Simulation summary

## Y₂C, (112̄0) thin film, thickness ~7 Å, Lu replacing the outermost Y atoms
HSE results
calculated band gap: 0.00 eV

## Cu₂Al, (001) thin film, approximately 11 Å thick
HISS results
calculated band gap: 0.00 eV

## SrPSe₃ in P2₁/c
GGA-PBEsol results
calculated band gap: 2.10 eV

## Pt4Ni in I4/m
r²SCAN results
calculated band gap: 0.00 eV

## (010)-oriented MnFe₂Ga surface in Immm, 8.0-Å-thick slab
HSE results
calculated band gap: 0.00 eV

## (112̄0)-oriented SrCuGe surface in P6̄m2, 8.3-Å-thick slab
HSE results
calculated band gap: 0.00 eV

## TeSeO₄ in Pmc2₁
GW (G0W0 from r²SCAN) results
calculated band gap: 5.05 eV

## Cr4Rh4Ni5 in I4/m, (110) surface, 13.0 Å film
GGA-PBEsol results
remark: doubtful
calculated band gap: 0.00 eV

## (100)-oriented BaPd₂InGe surface in P4/nmm, 6.7-Å-thick slab
r²SCAN+D3(BJ)-ATM results
calculated band gap: 0.00 eV

## (100)-oriented Ge surface in P4₃2₁2, slab thickness 8.9 Å, H-passivated
HSE results
calculated band gap: 1.69 eV

## (110)-oriented Ti₃FeN surface in Cmcm, 8.6-Å-thick slab
optPBE-vdW results
calculated band gap: 0.00 eV

## (112̄0)-oriented Ti₂PtNiAl₂ surface in P6̄m2, 6.5-Å-thick slab
r²SCAN+rVV10 results
calculated band gap: 0.00 eV

## Co2AlSi, (110) film, about 8 Å thick (on the ordered crystal's own axes)
HSE results
calculated band gap: 0.00 eV

## Mg2LaAs2 in P-3m1, (10-11) surface, 10.0 Å film
GGA-PBEsol results
calculated band gap: 0.00 eV

## Mg₄RhAu₂Ag in R3̄m
HSE results
calculated band gap: 0.00 eV

## (110)-oriented Mg₂NiAg surface in Fm3̄m, 4.5-Å-thick slab
HSE results
calculated band gap: 0.00 eV